| crystal | space group | method | remark | formation energy [eV/atom] |
|---|---|---|---|---|
| ZrVS3Se | P3m1, #156 | DFT-HSE06 | doubtful: it includes the strain energy of another functional's geometry | -1.30 |
| Sr2OTe | P4/nmm, #129 | DFT-r2SCAN | - | -2.51 |
| Ag2Ga2TeS3 | C2, #5 | DFT (LDA) | doubtful: it includes the strain energy of another functional's geometry | -0.45 |
| LiAgGa2S4 | I-4, #82 | PET-MAD-S 1.6 (machine-learned potential) | - | -0.94 |
| BaLuO6I | P312, #149 | PBEsol+D3(BJ) | - | -1.97 |
| BaPbWO6 | P312, #149 | DFT-r2SCAN | - | -2.12 |
| Mo3WO6 | R3, #146 | MS2 | doubtful: it includes the strain energy of another functional's geometry | -1.76 |
| BaSrZr2O6 | Imm2, #44 | rSCAN | doubtful: it includes the strain energy of another functional's geometry | -3.64 |